First-principles data

## ordered BeTe0.75Se0.25 (Amm2), biaxially strained by +3% in the (010) plane, cell otherwise fixed
PET-MAD-S 1.6+D3(BJ) (machine-learned potential) results
ΔE vs. the undeformed cell: 15.57 meV atom⁻¹
average in-plane stress (tensile positive): 3.579 GPa

## ScLuTe2BrCl (Pmm2)
r²SCAN+D3(BJ) results
E_f: -1.9 eV per atom

## lanthanum yttrium nickel germanide (LaYNi8Ge2) (Immm)
LDA results
theoretical bandgap energy: 0.0 eV

## rubidium tungsten sulfide (Rb3WS4) (I-43m)
r2SCAN results
volume per atom: 32 A^3/atom

## ordered Zn0.75Hg0.25Se (Cm)
PBEsol results
polycrystalline P-wave velocity: 3.831 km/s
transverse acoustic velocity vT in polycrystalline form: 1.930 km/s
Debye temperature derived from elastic moduli: 223.8 K

## cobalt iridium germanide (CoIrGe2) (Pmn21), +2% uniaxial deformation along [010]
PBEsol results
lowest zone-center optical phonon frequency (negative if imaginary): 82.45 1/cm

## rubidium cesium telluride (RbCsTe) (P4/nmm)
HSE06 results
theoretical minimum vertical band gap: 2.341 eV

## Ga2InB2As5 (Imm2)
PET-MAD-S 1.6 (machine-learned potential) results
bulk modulus K: 82 GPa

## MgSiF6 (Fm-3m)
LDA results
isotropic shear modulus μ (Hill approximation): 52.36 GPa
Hill-averaged Young's modulus: 133.6 GPa
C11: 246.7 GPa
C12: 25.77 GPa
C44: 30.12 GPa

## Zn3AgKS2O2 (Cm)
r²SCAN+rVV10 results
E_f: -1.1 eV per atom

## half-Heusler BiMgCu, pressurized to 3 GPa
r2SCAN results
a-axis length: 6.270 Å
theoretical density: 7.997 g cm⁻³
mean nearest-neighbour distance: 2.715 Å
⟨d⟩ from the Mg site to its 4 NNs: 2.715 Å
measured: BiMgCu (cubic, F-43m) at ambient pressure: a = 6.269 Å

## ordered Sn0.2Si0.8 (C2/m)
r2SCAN results
⟨d⟩ from the Sn site to its 4 NNs: 2.576 Å

## Co-Ni-Fe compound CoNi3Fe2 (P2/m)
PBEsol results
remark: without LO-TO splitting
ω_max(Γ): 296 1/cm

## barium rhodium boride (BaRh3B2) (P6/mmm)
r2SCAN results
DOS near EF (about ±0.2 eV): 0.289 states/eV per atom

## cadmium tin oxide (CdSnO3) (Cmcm)
HSE06 results
volume per atom: 12 A^3/atom

## Be-Pt compound Be5Pt (F-43m), -1.2% isotropic strain within the (001) plane
PET-OMat-S (machine-learned potential) results
volume per atom: 9 A^3/atom

## Mn2Sr2OTe2F2 (I4/mmm)
PBEsol+SOC results
largest atomic spin magnetic moment: 4.141 Bohr magnetons
maximum absolute local orbital moment: 0.003 Bohr magnetons

## Ta-Co compound TaCo2 (Cmmm)
PBEsol results
E_f: -0.3 eV per atom

## LaZr2NbO8 (I-4)
PBEsol results
static dielectric constant: 35

## Na4OCl2 (I4/mmm)
N12 results
volume per atom: 20 A^3/atom

## cesium iridium telluride (CsIrTe2) (R-3m)
r2SCAN results
remark: without LO-TO splitting
ω_max(Γ): 173 1/cm

## Ba-Rh-Al compound BaRhAl6 (P4/mmm)
SOGGA results
remark: without LO-TO splitting
ω_max(Γ): 383 1/cm

## V2MoAu (P4/nmm)
r2SCAN results
volume per atom: 15 A^3/atom

## calcium indium oxide (Ca3InO) (Pm-3m)
LDA results
E_f: -1.6 eV per atom

## NbZrSe2Te2 (P2/m)
HSE12 results
theoretical bandgap energy: 0.0 eV

## Cd2HgSSe2 (P3m1)
PET-MAD-S 1.6 (machine-learned potential) results
remark: without LO-TO splitting
ω_max(Γ): 259 1/cm

## ordered Sn0.25Si0.75 (Pmmn), -1.5% isotropic strain within the (010) plane
GW (G0W0@r²SCAN) results
theoretical bandgap energy: 0.8 eV

## Ga2CS (I-42d), biaxially strained by -3.6% in the (100) plane, cell otherwise fixed
HSE06 results
theoretical bandgap energy: 2.3 eV

## LaPt2As2 (I4/mmm)
r2SCAN results
DOS near EF (about ±0.2 eV): 0.463 states/eV per atom
orientationally averaged unscreened plasma frequency: 5.478 eV
unscreened plasma energy in the basal plane: 6.076 eV
c-axis Drude plasma frequency: 4.023 eV
ρ × λ (directional average): 12.06 10⁻¹⁶ Ω m²
(ρλ)_ab: 10.29 10⁻¹⁶ Ω m²

## V2GeO (R3m)
MACE-MPA-0 (machine-learned potential) results
remark: doubtful: it relaxed to a cell whose proportions differ from the given one's by over 8%
lowest zone-center optical phonon frequency (negative if imaginary): 94.67 1/cm

## HfGeO4 (I41/a), +1.2% isotropic strain within the (001) plane
SevenNet-l3i5 (machine-learned potential) results
ΔE vs. the undeformed cell: 4.040 meV atom⁻¹
average in-plane stress (tensile positive): 5.047 GPa

## Sc4InAl (P-6m2), +1.5% shear strain between [0001] and [1-100]
PBEsol results
DOS near EF (about ±0.2 eV): 1.364 states/eV per atom
ΔE vs. the undeformed cell: 0.717 meV atom⁻¹
shear stress: 0.712 GPa